DFT results

Calculations on monoclinic Na2SiN2 in C2/m, no. 12 with AFQMC yield a cohesive energy of 3.549 eV/atom. With DFT (PBEsol), we obtain for orthorhombic YWN3 in Ama2, no. 40 an ε(0) of 21.9. Calculations on triclinic BaCa8As2P4 in P1, no. 1 with HSE06 hybrid DFT yield a theoretical VBM–CBM gap of 2.07 eV. Calculations on PbGe5Si2 in Pmm2 with HISS+SOC yield an atomic volume of 23.4 Å3/atom. With DFT (PBEsol), we obtain for In4B2As3Sb3 in P3m1 an incompressibility of 54 GPa. Calculations on Co5IrNi2Si4 in I-42m with PET-OMat-S (machine-learned potential) yield a speed of sound (shear waves, polycrystal) of 2.761 km/s and a ΘD (elastic) of 396.3 K. Calculations on tetragonal TaGaAl2 in I4/mmm, no. 139 with PET-OMat-S (machine-learned potential) yield a lowest zone-centre optic mode frequency (negative when imaginary) of 106.1 cm-1. With PET-OMat-S+D3(BJ) (machine-learned potential), we obtain for trigonal Ga3AlPAs3 in P3m1, no. 156 ((0001) plane strained biaxially by +1%) an atomic volume of 22.6 Å3/atom. With HSE06 hybrid DFT, we obtain for tetragonal Y2BiO2 in I4/mmm, no. 139 (+3% uniaxial strain parallel to [100]) a theoretical VBM–CBM gap of 0.00 eV. In the lab, unstrained Y2BiO2 (I4/mmm) shows a band gap of 0 eV (a metal, no gap). Calculations on monoclinic Cu2HgGeSSe3 in Cm, no. 8 with r2SCAN+SOC yield a ΔHf of -0.33 eV/atom. Calculations on monoclinic RhCuTe4 in P2/m, no. 10 (ε = +1.6% along [100], all other strain components zero) with DFT (PBEsol) (remark: without LO-TO splitting) yield an ω_max(Γ) of 215 cm-1. With r2SCAN meta-GGA, we obtain for orthorhombic LaInSe2 in Pmn21, no. 31 (remark: without LO-TO splitting) an ω_max(Γ) of 200 cm-1.